Simulation summary

formula, symmetry, system, method, E_vac − E_F [eV]
PtCuAl4, I422, "(100) surface, 9.1 Å film", revPBE, 3.87
GdPt3, Pm-3m, "(111) surface, 7.1 Å film", GGA-PBEsol, 4.45
PdPt5Ge3, Amm2, "(010) surface, 17.6 Å film", LDA, 5.41
tetragonal ZrTaC2(1 1 0) surface, "P4/mmm, #123", 6.9 Å thick, r²SCAN, 3.26